| Formula | Symmetry | System | Theory | Remark | Defect formation enthalpy ΔHf [eV] |
|---|---|---|---|---|---|
| intermetallic CaMg6Cu6 | P6/mmm, No. 191 | V_Mg[0] (15-fold site), 39 atoms per supercell, pure elements as reference | BEEF-vdW | doubtful: it includes the strain energy of another functional's geometry | 1.45 |
| BaBS3 | P1, No. 1 | V_S[0] (site 1 of 6), 30 atoms per supercell, pure elements as reference | HSE06 | - | 2.16 |